{"compound": "Ba₄Y₂Cu₅FeO₁₄ (110)", "space_group": "Cmmm, #65", "system": "terminated by Ba over CuO and O", "method": "DFT-r2SCAN", "WF [eV]": 2.83}
{"compound": "NdIrSi", "space_group": "P213", "system": "(111) surface, ending in Ir over 3 Si", "method": "DFT-r2SCAN", "WF [eV]": 4.14}
{"compound": "copper iron sulfide (Cu₃FeS₄)", "space_group": "I4̄2m, #121", "system": "(101) slab, terminated by a half-occupied layer of Cu over S, Cu, S and Fe", "method": "DFT-r2SCAN", "WF [eV]": 5.90}
{"compound": "intermetallic YMn₈Fe₄ (100)", "space_group": "Cm, #8", "system": "terminated by YMn₄ over Mn", "method": "DFT-r2SCAN", "WF [eV]": 4.06}
{"compound": "barium tin nitride (Ba₉Sn₃N₂)", "space_group": "P3̄m1, #164", "system": "(101̄1) slab, terminated by a half-occupied layer of Ba₆N₂ over Ba", "method": "DFT-r2SCAN", "WF [eV]": 2.06}
{"compound": "intermetallic Fe₅CoAl₆ (011)", "space_group": "P2/m, #10", "system": "terminated by Al over Fe, Al and Co", "method": "DFT-r2SCAN", "WF [eV]": 4.14}
{"compound": "SrAu2", "space_group": "Imma", "system": "(101) surface, ending in 2 Au over Sr", "method": "DFT-r2SCAN", "WF [eV]": 4.30}
{"compound": "LaAsTe (102)", "space_group": "Pnma, #62", "system": "terminated by a half-occupied layer of As over Te", "method": "r²SCAN+rVV10", "WF [eV]": 4.25}